First-principles data

Ni3Bi2Te2 [No. 12] | HISS | density of states within about 0.2 eV of the Fermi level: 0.439 states/eV per atom
MnSnSe4 [No. 12] | rVV10 | density of states within about 0.2 eV of the Fermi level: 0.308 states/eV per atom | spin polarisation near the Fermi level: -5.40 % | shear modulus (Hill average): 16.77 GPa | Young's modulus (Hill average): 44.02 GPa | largest spin moment on one atom: 2.928 μB | Poisson's ratio (Hill average): 0.312
Cr2Al [No. 164], (10-10) facet, 14.1 Å film | WC | density of states within about 0.2 eV of the Fermi level: 0.895 states/eV per atom
CrIr2Zn [P4/mmm], (110) surface, 5.8 Å film | MS-B86bl | density of states within about 0.2 eV of the Fermi level: 0.920 states/eV per atom | spin polarisation near the Fermi level: 43.79 % | largest spin moment on one atom: 2.452 μB
Mg3PdIn, (001)-oriented slab, about 9 Å thick (on the ordered crystal's own axes) | OFR2 (remark: doubtful) | density of states within about 0.2 eV of the Fermi level: 0.573 states/eV per atom
MgZrPdZn [F-43m] | r2SCAN meta-GGA | density of states within about 0.2 eV of the Fermi level: 0.477 states/eV per atom | mean Fermi velocity: 4.225 10⁵ m/s
CsCl-type VTc | r2SCAN meta-GGA | density of states within about 0.2 eV of the Fermi level: 0.343 states/eV per atom | mean Fermi velocity: 6.279 10⁵ m/s
TiPd2 [No. 139] | BEEF-vdW | density of states within about 0.2 eV of the Fermi level: 0.675 states/eV per atom | mean Fermi velocity: 3.245 10⁵ m/s
rutile vanadium(IV) oxide, (110) facet, 6.4 Å film | vdW-DF2 | density of states within about 0.2 eV of the Fermi level: 0.331 states/eV per atom | spin polarisation near the Fermi level: 98.43 % | largest spin moment on one atom: 1.080 μB
Ti2VC3 [No. 139] | HSE06 hybrid DFT | density of states within about 0.2 eV of the Fermi level: 0.260 states/eV per atom
CaPdCd [No. 62], (100) facet, 10.8 Å film | DFT (PBEsol) | density of states within about 0.2 eV of the Fermi level: 0.489 states/eV per atom
ordered Mg0.8Zn0.2Cu [No. 123], (110) facet, 8.7 Å film | HSE06 hybrid DFT | density of states within about 0.2 eV of the Fermi level: 0.315 states/eV per atom